crystal  space group  system  method  remark  result
intermetallic YTi₂Rh₂  I4/mmm, No. 139  -  DFT-HSE06  -  density of states within about 0.2 eV of the Fermi level 0.809 states/eV per atom
Au3Cu  Pm-3m  (311) surface, 4.8 Å film  DFT-PBEsol  -  density of states within about 0.2 eV of the Fermi level 0.290 states/eV per atom
hafnium molybdenum nitride (HfMoN₂)  Pnma, No. 62  (100) surface, film 13.6 angstroms in thickness  DFT-PBEsol  -  density of states within about 0.2 eV of the Fermi level 0.360 states/eV per atom
Sc₃SiSe₂  Immm, No. 71  (001) surface, film 11.5 angstroms in thickness  DFT-PBEsol  -  density of states within about 0.2 eV of the Fermi level 0.402 states/eV per atom
intermetallic WRhPt  I4mm, No. 107  (110) surface, film 3.9 angstroms in thickness  DFT (LDA)  doubtful  density of states within about 0.2 eV of the Fermi level 0.986 states/eV per atom
scandium platinum zinc silicide (Sc₃PtZn₃Si₂)  P6̄2m, No. 189  (101̄0) surface, film 11.3 angstroms in thickness  DFT-r2SCAN  -  density of states within about 0.2 eV of the Fermi level 0.368 states/eV per atom
intermetallic AgZn₄  Immm, No. 71  (001) surface, film 13.6 angstroms in thickness  DFT-r2SCAN  -  density of states within about 0.2 eV of the Fermi level 0.286 states/eV per atom
intermetallic YAl  Cmcm, No. 63  -  DFT (LDA)  -  density of states within about 0.2 eV of the Fermi level 1.201 states/eV per atom; mean Fermi velocity 2.667 10⁵ m/s